Br₄OTlW (C2/m), (100) biaxial strain, ε_∥ = +1.6%, ε_⊥ = 0; r2SCAN+rVV10; mean nearest-neighbour distance: 2.464 Å; shortest Tl–neighbor distance in the first coordination shell: 3.339 Å; longest Tl–neighbour distance in the first coordination sphere: 3.422 Å
HfPtRh₂ (P4/mmm), in the unit cell of HfRh₂Ni; DFT (r2SCAN); mean nearest-neighbour distance: 2.705 Å; avg. NN distance at the Pt site (12 neighbors): 2.724 Å
Ga3AlAs2Bi2 (Pmm2), on the lattice of Ga3AlAs2Sb2; DFT (r2SCAN); mean nearest-neighbour distance: 2.517 Å; avg. NN distance at the Bi site (4 neighbors): 2.649 Å
Al₆Fe₃HfTi₂ (Imm2), in the unit cell of HfTi₂Ru₃Al₆; DFT (r2SCAN); mean nearest-neighbour distance: 2.634 Å; avg. NN distance at the Fe site (14 neighbors): 2.855 Å
LaSe₂Tl (R3̄m), in the unit cell of SmTlSe₂; DFT-PBEsol; mean nearest-neighbour distance: 3.010 Å; avg. NN distance at the La site (6 neighbors): 2.947 Å
Cu₂NiW (Pmmm), in the unit cell of WPt₂Ni; DFT (r2SCAN); mean nearest-neighbour distance: 2.634 Å; avg. NN distance at the Cu site (12 neighbors): 2.714 Å
C₂RhY (Amm2), +2% strain along [010], no Poisson relaxation; DFT (r2SCAN); mean nearest-neighbour distance: 1.880 Å; shortest Rh–neighbor distance in the first coordination shell: 2.090 Å; longest Rh–neighbour distance in the first coordination sphere: 2.150 Å
alpha-HgS, (0001) biaxial strain, ε_∥ = +3%, ε_⊥ = 0; r2SCAN+D3(BJ); mean nearest-neighbour distance: 2.378 Å; shortest S–neighbor distance in the first coordination shell: 2.378 Å; longest S–neighbour distance in the first coordination sphere: 2.378 Å
Ba₄BiOP (I4mm), under +2.25% shear between [100] and [001]; hybrid DFT (HSE06); mean nearest-neighbour distance: 2.894 Å; shortest Ba–neighbor distance in the first coordination shell: 2.520 Å; longest Ba–neighbour distance in the first coordination sphere: 3.209 Å
ordered HgIn₀.₅Al₀.₅I₂ (P1), (001) biaxial strain, ε_∥ = +2.25%, ε_⊥ = 0; DFT-PBEsol; mean nearest-neighbour distance: 2.755 Å; shortest Al–neighbor distance in the first coordination shell: 2.538 Å; longest Al–neighbour distance in the first coordination sphere: 2.587 Å
Ga₄O₈Si (C2/m), (001) biaxial strain, ε_∥ = +4.5%, ε_⊥ = 0; DFT (r2SCAN); mean nearest-neighbour distance: 1.855 Å; shortest Si–neighbor distance in the first coordination shell: 1.738 Å; longest Si–neighbour distance in the first coordination sphere: 1.936 Å
ordered Ba₀.₅Sr₀.₂₅Ca₀.₂₅S (P2/m), +2.25% strain along [100], no Poisson relaxation; hybrid DFT (HSE06); mean nearest-neighbour distance: 3.043 Å; shortest S–neighbor distance in the first coordination shell: 2.979 Å; longest S–neighbour distance in the first coordination sphere: 3.214 Å
ordered Ba₀.₅Sr₀.₅FeC₃ (Fm3̄m), in the unit cell of BaSrFe₂O₆; DFT-PBEsol; mean nearest-neighbour distance: 2.078 Å; avg. NN distance at the C site (2 neighbors): 1.919 Å
Al2BAs3 (P3m1), +1% uniaxial strain along [0001], other dimensions held; DFT (r2SCAN); mean nearest-neighbour distance: 2.277 Å; shortest B–neighbor distance in the first coordination shell: 2.089 Å; longest B–neighbour distance in the first coordination sphere: 2.300 Å
ordered Cd₀.₂Zn₀.₈Se (R3m), (0001) biaxial strain, ε_∥ = -2.25%, ε_⊥ = 0; hybrid DFT (HSE06); mean nearest-neighbour distance: 2.453 Å; shortest Cd–neighbor distance in the first coordination shell: 2.571 Å; longest Cd–neighbour distance in the first coordination sphere: 2.611 Å
1T-S₂V, under +1.12% shear between [112̄0] and [0001]; r2SCAN+D3(BJ); mean nearest-neighbour distance: 2.351 Å; shortest S–neighbor distance in the first coordination shell: 2.351 Å; longest S–neighbour distance in the first coordination sphere: 2.353 Å
Ga₂GeTe₄ (C2/m), in the unit cell of Sc₂GeTe₄; DFT-PBEsol; mean nearest-neighbour distance: 2.872 Å; avg. NN distance at the Ga site (6 neighbors): 2.898 Å
ordered Ga₀.₅Al₀.₅N (R3m), (101̄0) biaxial strain, ε_∥ = +2%, ε_⊥ = 0; DFT (r2SCAN); mean nearest-neighbour distance: 1.930 Å; shortest N–neighbor distance in the first coordination shell: 1.915 Å; longest N–neighbour distance in the first coordination sphere: 1.993 Å
S₂SeZn₃ (P3m1), (0001) biaxial strain, ε_∥ = +3%, ε_⊥ = 0; DFT-PBEsol; mean nearest-neighbour distance: 2.372 Å; shortest Se–neighbor distance in the first coordination shell: 2.450 Å; longest Se–neighbour distance in the first coordination sphere: 2.469 Å
CoMoSi (P6̄2m), in the unit cell of TiCoSi; DFT (r2SCAN); mean nearest-neighbour distance: 2.365 Å; avg. NN distance at the Mo site (15 neighbors): 2.806 Å
RuTa (P4/nmm), in the unit cell of VRu; DFT (r2SCAN); mean nearest-neighbour distance: 2.505 Å; avg. NN distance at the Ta site (8 neighbors): 2.600 Å
CsYTe2 (P63/mmc), on the lattice of CsLaTe2; DFT (r2SCAN); mean nearest-neighbour distance: 3.384 Å; avg. NN distance at the Y site (6 neighbors): 3.195 Å
Li₃PSe₄ (P4̄3m), in the unit cell of Li₃PS₄; hybrid DFT (HSE06); mean nearest-neighbour distance: 2.313 Å; avg. 1NN shell distance (Se site): 2.204 Å
AlIn3P4 (P-43m), -3% uniaxial strain along [111], other dimensions held; DFT (r2SCAN); mean nearest-neighbour distance: 2.421 Å; shortest In–neighbor distance in the first coordination shell: 2.511 Å; longest In–neighbour distance in the first coordination sphere: 2.530 Å